{"formula": "Ge(111), with one H on each top Ge atom, after adsorbing 3.2 H per nm²", "case": "removal of one surface atom as GeH2(g), 1.25 nm² cell", "xc": "HSE06//r²SCAN+rVV10", "remark": "not checked against measurements; a rebuilt layer, which a real surface needn't reach; an upper bound", "removal energy of the most easily removed site found, with surface species providing any ligands [eV]": 2.15}
{"formula": "4H-SiC(11-20), clean before adsorbing 22.4 H nm⁻²", "case": "removal of one surface atom as CH4(g), 1.07 nm² cell", "xc": "r²SCAN+rVV10", "remark": "not checked against measurements; a rebuilt layer, which a real surface needn't reach; an upper bound", "removal energy of the most easily removed site found, with surface species providing any ligands [eV]": 3.19}